Simulation summary

With HSE06 hybrid DFT, we obtain for a (10-10) slab of YCu3Ga2 in P63/mmc, hexagonal (slab thickness = 3.5 Å) a DOS near E_F (about ±0.2 eV) of 0.347 states/eV per atom. With MS0, we obtain for Ba2SrMg in P4/mmm, tetragonal a DOS near E_F (about ±0.2 eV) of 1.189 states/eV per atom and an avg. Fermi velocity v_F of 2.665 10⁵ m/s. Calculations on a (0 1 0) slab of Sr2IrGa2 in C2/m, monoclinic (slab thickness = 4.3 Å) with HSE06 hybrid DFT yield a DOS near E_F (about ±0.2 eV) of 0.547 states/eV per atom. With r2SCAN meta-GGA, we obtain for a (1 0 1) slab of manganese aluminum in P4/mmm, tetragonal (slab thickness = 12.8 Å) a DOS near E_F (about ±0.2 eV) of 0.571 states/eV per atom, a near-E_F spin polarization of -39.29 % and a largest local spin magnetic moment μ_spin of 3.365 Bohr magnetons. Calculations on a (110)-oriented film of CaSc4Pd5 (ca. 9 Å thick, in the ordered crystal's own setting, outermost Ca sites occupied by La) with r2SCAN meta-GGA yield a DOS near E_F (about ±0.2 eV) of 0.592 states/eV per atom. Calculations on the (10-10) surface of LaIr in P63/mmc (15.4 Å film) with HSE06 hybrid DFT yield a DOS near E_F (about ±0.2 eV) of 0.381 states/eV per atom. With r2SCAN meta-GGA, we obtain for CdCoOS in P4/nmm, tetragonal a DOS near E_F (about ±0.2 eV) of 0.266 states/eV per atom, a near-E_F spin polarization of -1.97 % and a largest local spin magnetic moment μ_spin of 2.267 Bohr magnetons. With r2SCAN+SOC, we obtain for the (100) surface of Pd2Au3Sn2 in C2/m (4.6 Å film) a DOS near E_F (about ±0.2 eV) of 0.524 states/eV per atom. Calculations on a (1 1 0) slab of NbRhAl2 in P4/mmm, tetragonal (slab thickness = 8.3 Å) with r2SCAN+D3(BJ)-ATM yield a DOS near E_F (about ±0.2 eV) of 0.600 states/eV per atom. With r2SCAN meta-GGA, we obtain for a (11-20) slab of Co3Pt3Ni in R3m, rhombohedral (slab thickness = 5.3 Å) a DOS near E_F (about ±0.2 eV) of 0.809 states/eV per atom, a near-E_F spin polarization of -48.27 % and a largest local spin magnetic moment μ_spin of 2.257 Bohr magnetons. With DFT (PBEsol), we obtain for CaPt3Si in I4mm, tetragonal a DOS near E_F (about ±0.2 eV) of 0.274 states/eV per atom, a Voigt–Reuss–Hill shear modulus of 59.74 GPa, an E_Hill of 159.3 GPa, an elastic stiffness constant C11 of 210.7 GPa, an elastic stiffness constant C12 of 123.6 GPa and an elastic stiffness constant C13 of 124.7 GPa. Calculations on a (1 1 0) slab of Mg4CuO5 in I4/mmm, tetragonal (slab thickness = 8.4 Å) with DFT-LDA yield a DOS near E_F (about ±0.2 eV) of 0.245 states/eV per atom, a near-E_F spin polarization of -33.26 % and a largest local spin magnetic moment μ_spin of 0.445 Bohr magnetons.